DFT results

[rSCAN] face-centered cubic tantalum metal: DOS near EF (about ±0.2 eV) = 1.107 states/eV per atom, average Fermi velocity = 5.852 10⁵ m/s
[PBEsol] NiAs-type MoN [P63/mmc]: DOS near EF (about ±0.2 eV) = 0.459 states/eV per atom, average Fermi velocity = 7.036 10⁵ m/s
[revPBE] Hf2N (dihafnium nitride) [P42/mnm, #136]: DOS near EF (about ±0.2 eV) = 0.414 states/eV per atom
[AM05] RuSi2 [Fm-3m, #225]: DOS near EF (about ±0.2 eV) = 0.735 states/eV per atom, average Fermi velocity = 5.654 10⁵ m/s